{"formula": "LiRaAgAs2", "sg": "I-4m2", "case": "Sb substituting for As, 1 in 10", "xc": "r²SCAN", "near-Fermi-level density of states (DOS, window half-width ≈ 0.4 eV) [states/eV per atom]": 0.183}
{"formula": "BaY3Ru", "sg": "P6_3/mmc, hexagonal", "case": "neutral vacant yttrium site (Va_Y), 30-atom cell", "xc": "HSE06", "near-Fermi-level density of states (DOS, window half-width ≈ 0.4 eV) [states/eV per atom]": 0.772}
{"formula": "TiW2NbSe8", "sg": "P-6m2, hexagonal", "case": "tantalum-for-tungsten substitution (Ta_W), 1 in 8", "xc": "OFR2", "remark": "doubtful: the cells may differ in a second way, such as a distortion that only some of them made, so their differences needn't come from the stated change", "near-Fermi-level density of states (DOS, window half-width ≈ 0.4 eV) [states/eV per atom]": 0.417}
{"formula": "Ta5W2", "sg": "R-3m, rhombohedral", "case": "neutral tantalum on the tungsten site (Ta_W), 28-atom cell", "xc": "OFR2", "near-Fermi-level density of states (DOS, window half-width ≈ 0.4 eV) [states/eV per atom]": 0.999}
{"formula": "TaW3S7Se", "sg": "Cm, monoclinic", "case": "neutral sulfur self-interstitial (S_i), 24-atom cell", "xc": "HSE06+D3(BJ)", "remark": "doubtful: the average over energy may be far from the value at the Fermi level itself, and can even change the other way", "near-Fermi-level density of states (DOS, window half-width ≈ 0.4 eV) [states/eV per atom]": 0.165}
{"formula": "PdAu2Al6", "sg": "C2/m", "xc": "HSE06", "near-Fermi-level density of states (DOS, window half-width ≈ 0.4 eV) [states/eV per atom]": 0.282}
{"formula": "Y2CoZn", "sg": "P4/mmm, tetragonal", "xc": "r²SCAN", "near-Fermi-level density of states (DOS, window half-width ≈ 0.4 eV) [states/eV per atom]": 0.614, "degree of spin polarisation around EF [%]": 3.80, "largest atomic spin magnetic moment [μ_B]": 1.534}
{"formula": "Zr4C3P", "sg": "R-3m, rhombohedral", "case": "neutral interstitial nitrogen atom (N_i), 32-atom cell", "xc": "r²SCAN", "near-Fermi-level density of states (DOS, window half-width ≈ 0.4 eV) [states/eV per atom]": 0.174}
{"formula": "Y5Si3", "sg": "P6_3/mcm, hexagonal", "xc": "LDA", "near-Fermi-level density of states (DOS, window half-width ≈ 0.4 eV) [states/eV per atom]": 0.696}
{"formula": "K2TiFeO6", "sg": "P4mm, tetragonal", "case": "niobium-for-titanium substitution (Nb_Ti), 1 in 4", "xc": "HSE06", "near-Fermi-level density of states (DOS, window half-width ≈ 0.4 eV) [states/eV per atom]": 0.092, "total spin magnetic moment of the cell [μ_B]": 10.12, "largest atomic spin magnetic moment [μ_B]": 2.519}
{"formula": "Ca3ZnO", "sg": "R-3m, rhombohedral", "case": "indium-for-zinc substitution (In_Zn), 1 in 7", "xc": "PBEsol", "near-Fermi-level density of states (DOS, window half-width ≈ 0.4 eV) [states/eV per atom]": 0.610}
{"formula": "hexagonal palladium monotelluride", "case": "hafnium-for-palladium substitution (Hf_Pd), 1 in 16", "xc": "HSE06", "near-Fermi-level density of states (DOS, window half-width ≈ 0.4 eV) [states/eV per atom]": 0.445}